Calculated properties

* alpha-quartz SiO2 (P3221), Hf on Si's site next to S on O's site, charge -1, spin 1/2, about C1 symmetry, nucleus: Si with 4 O at 1.60 to 1.62 Å, 4.89 Å from the atom with the most spin: DFT-HSE06 (remark: this charge is never the stable one; the isotropic part lacks core polarization) principal ²⁹Si hyperfine value (smallest in size) -37.7 MHz, principal ²⁹Si hyperfine value (middle in size) -37.7 MHz, principal ²⁹Si hyperfine value (largest in size) -42.9 MHz
* β-silicon nitride, silicon-site technetium (Tc_Si), charge +2, spin 1/2, about Cs symmetry, nucleus: Si with 4 N at 1.71 to 1.79 Å, 3.16 Å from the atom with the most spin: DFT-HSE06 (remark: the isotropic part lacks core polarization) principal ²⁹Si hyperfine value (smallest in size) -6.74 MHz, principal ²⁹Si hyperfine value (middle in size) -7.19 MHz, principal ²⁹Si hyperfine value (largest in size) -11.9 MHz
* 4H-SiC (P63mc), Si on C's site next to vanadium (V, which isn't a vacancy) on Si's site, 4H polytype, charge -1, spin 1, on the quasi-cubic site of C and the quasi-cubic site of Si, about C3v symmetry, nucleus: Si with 3 C at 1.88 to 1.89 Å and 1 Si at 2.17 Å, 3.78 Å from the atom with the most spin, mean of 3 alike: DFT-HSE06 (remark: the isotropic part lacks core polarization) principal ²⁹Si hyperfine value (smallest in size) -10.2 MHz, principal ²⁹Si hyperfine value (middle in size) -10.3 MHz, principal ²⁹Si hyperfine value (largest in size) -12.9 MHz
* silicon (Si), selenium–selenium complex (Se_Si–Se_Si), charge +1, spin 1/2, about D3d symmetry, nucleus: Si with 4 Si at 2.35 to 2.36 Å, 5.86 Å from the atom with the most spin, mean of 12 alike: DFT-HSE06 (remark: probably depends on the cell's size; sensitive to the k-mesh; the isotropic part lacks core polarization) principal ²⁹Si hyperfine value (smallest in size) -9.87 MHz, principal ²⁹Si hyperfine value (middle in size) -9.98 MHz, principal ²⁹Si hyperfine value (largest in size) -11.0 MHz